β-Si₃N₄, iridium on the silicon site (IrSi), q = -1, S = 1, approx. Cs point group by HSE06 hybrid DFT (remark: the ground state is unsure) -> N↑ − N↓ summed over all Ir atoms 1.21 electrons, N↑ − N↓ summed over all N atoms 0.66 electrons, N↑ − N↓ summed over all Si atoms 0.13 electrons
rutile (TiO₂), iridium on the titanium site (IrTi), +3 charge state, total spin 1, close to D2h by DD-PBE0 on HSE06 geometries (remark: the ground state is unsure) -> N↑ − N↓ summed over all Ir atoms 0.99 electrons, N↑ − N↓ summed over all O atoms 0.99 electrons, N↑ − N↓ summed over all Ti atoms 0.03 electrons